Calculated properties

According to r²SCAN+rVV10, a freestanding (-111)-oriented monoclinic HfO2 (P21/c) thin film with a thickness of 6 cation layers (no surface passivation, Ca incorporated on Hf sites of the second cation layer from the top, 1 per 44 Å² cell along with 1 oxygen vacancy) (remark: this method missed its lab check) has a segregation energy from the film's middle (negative if favorable) of -0.458 eV per Ca.